Simulation summary

crystal & case & method & remark & result \\
\hline
CoSi$_{2}$(001)/Pca2_1-Hf$_{0.5}$Zr$_{0.5}$O$_{2}$(001)/CoSi$_{2}$(001) junction in short circuit with Si termination of both electrodes & 8 cation planes thick, ordered alloy, fluorite-type CoSi2 strained to fit the film, abrupt single-domain model, polarization counted from cubic fluorite, with 1 O removed for each outermost cation at its top interface, polarized away from the top interface, planes counted from the interface that the polarization points away from & r²SCAN+rVV10 & not checked against measurements; the electrode is strained by up to 5.1% & layer-averaged cation Bader charge (cation layer 1) 2.26 e; layer-averaged cation Bader charge (cation layer 2) 2.66 e; layer-averaged cation Bader charge (cation layer 3) 2.67 e; layer-averaged cation Bader charge (cation layer 4) 2.67 e; layer-averaged cation Bader charge (cation layer 5) 2.67 e; layer-averaged cation Bader charge (cation layer 6) 2.67 e \\
the reaction 1/2 [RhCl(CO)2]2(g) + 1/2 SiH4(g) → Rh(s) + 1/2 SiCl2(g) + 2 CO(g) + H2(g) & - & CCSD(T) with measured sublimation enthalpies & - & enthalpy of reaction at 298 K 0.86 eV \\